Q: What does r²SCAN + spin-orbit coupling give for Li2SrCaBi2 (space group P-3m1)?
A: The spin splitting of the valence band is 0.00 meV, the α (VB spin splitting) is 0.00 eV Å, the conduction band spin-splitting energy is 0.00 meV and the spin-splitting coefficient αCB is 0.00 eV Å.

Q: What does r²SCAN + spin-orbit coupling give for Sc2O2BrCl (space group Pmm2)?
A: The spin splitting of the valence band is 0.00 meV and the conduction band spin-splitting energy is 0.00 meV.

Task: estimate the r²SCAN + spin-orbit coupling result for tetragonal perovskite TaSrO2N.
Answer: spin splitting of the valence band 0.00 meV, α (VB spin splitting) 0.00 eV Å, conduction-band spin-orbit splitting ΔSO 0.35 eV, conduction band spin-splitting energy 0.00 meV and spin-splitting coefficient αCB 0.00 eV Å

Q: What does r²SCAN + spin-orbit coupling give for Rb3K(SeO3)2 (space group P-3m1)?
A: The spin splitting of the valence band is 0.00 meV, the α (VB spin splitting) is 0.00 eV Å, the conduction band spin-splitting energy is 0.00 meV and the spin-splitting coefficient αCB is 0.00 eV Å.

Q: What does r²SCAN + spin-orbit coupling give for SnTlAsF6 (space group P3)?
A: The spin splitting of the valence band is 0.00 meV, the conduction band spin-splitting energy is 50 meV and the spin-splitting coefficient αCB is 0.21 eV Å.

Q: What does r²SCAN + spin-orbit coupling give for C17H14O7 (space group P-1)?
A: The spin splitting of the valence band is 0.00 meV, the α (VB spin splitting) is 0.00 eV Å, the conduction band spin-splitting energy is 0.00 meV and the spin-splitting coefficient αCB is 0.00 eV Å.

Q: What does r²SCAN + spin-orbit coupling give for Na2UN3 (space group C2/m)?
A: The spin splitting of the valence band is 0.00 meV, the α (VB spin splitting) is 0.00 eV Å, the conduction band spin-splitting energy is 0.00 meV and the spin-splitting coefficient αCB is 0.00 eV Å.

Task: estimate the r²SCAN + spin-orbit coupling result for Sn2InNaBr6 (space group P1).
Answer: spin splitting of the valence band 30 meV, conduction band spin-splitting energy 44 meV and spin-splitting coefficient αCB 0.35 eV Å

Q: What does r²SCAN + spin-orbit coupling give for Na2O2 (space group P-62m)?
A: The spin splitting of the valence band is 0.00 meV and the conduction band spin-splitting energy is 0.00 meV.

Task: estimate the r²SCAN + spin-orbit coupling result for NaSbP2S6 (space group P2_1/c).
Answer: spin splitting of the valence band 0.00 meV, α (VB spin splitting) 0.00 eV Å, conduction band spin-splitting energy 0.00 meV and spin-splitting coefficient αCB 0.00 eV Å

Task: estimate the r²SCAN + spin-orbit coupling result for SnNS (space group P2_1/c).
Answer: spin splitting of the valence band 0.00 meV, α (VB spin splitting) 0.00 eV Å, conduction band spin-splitting energy 0.00 meV and spin-splitting coefficient αCB 0.00 eV Å

Q: What does r²SCAN + spin-orbit coupling give for C13H10N4S (space group C2/c)?
A: The spin splitting of the valence band is 0.00 meV, the α (VB spin splitting) is 0.00 eV Å, the conduction band spin-splitting energy is 0.00 meV and the spin-splitting coefficient αCB is 0.00 eV Å.